Crystal	Symmetry	Case	Functional	Remark	Result	experiment
Co₉MoTa₂	R3̄m	-	DFT (PBEsol)	-	unit cell dimension a 5.063 angstrom; c lattice constant 18.42 angstrom; mass density 12.04 g/cm3; mean nearest-neighbor separation 2.452 angstrom; smallest interatomic separation 2.408 angstrom	-
AlBNAs(010) surface	Cm	d_slab = 5.3 Å	DFT-LDA	doubtful: it includes the strain energy of another functional's geometry	surface energy σ 0.74 J/m^2	-
Hf₃P₂Se₃	P6̄2m	-	PET-OMat-S (machine-learned potential)	-	maximum zone-centre vibrational frequency of the computational cell 268.3 1/cm	-
ordered Sn₀.₅Ge₀.₅O₂(010) surface	Cmmm	d_slab = 13.1 Å	r2SCAN meta-GGA	-	CBM depth below vacuum 6.36 eV	-
rock-salt TaC	Fm-3m	(110) surface, 7.9 Å film	RPBE	-	WF 3.82 eV	TaC (Fm-3m): work function = 3.8 eV
CrSiTe3	-	sheet	LAK	-	E_vac − E_VBM 5.17 eV	-
ordered InSbS₁.₅Te₁.₅	Cm	two-dimensional crystal, 2-layer slab	PBE+D3(BJ)	-	cleavage energy E_cl 0.37 J/m^2	-
CoNiAs2	Pnnm	(001) surface, 7.2 Å film	DFT (PBE)	-	calculated VBM–CBM gap 0.00 eV	-